Simulation summary

| crystal | functional | remark | terrace site-to-site jump frequency per path at 25 °C [s⁻¹] | terrace site-to-site jump frequency per path at 100 °C [s⁻¹] | terrace site-to-site jump frequency per path at 250 °C [s⁻¹] | terrace site-to-site jump frequency per path at 400 °C [s⁻¹] |
|---|---|---|---|---|---|---|
| a single Sn adatom at an A step (with a square microfacet) of Co(0001) | transition-state theory on r2SCAN+rVV10 with RPBE's prefactor | this method missed its lab check on barriers; only a scale, as the barrier is under 3 kT | 1.3e+11 | 1.8e+11 | 2.6e+11 | 3.3e+11 |
| isolated Nb adatom at the B-type step (triangular microfacet) on Cu(111) | transition-state theory on PBEsol with r2SCAN+rVV10's prefactor | the same calculation in r2SCAN+rVV10 missed its lab check on barriers; the adatom is metastable, as it's lower once it enters or rearranges the surface; functionals disagree on its spin; only a scale, as the barrier is under 3 kT | 2.6e+11 | 3.6e+11 | 5.2e+11 | 6.4e+11 |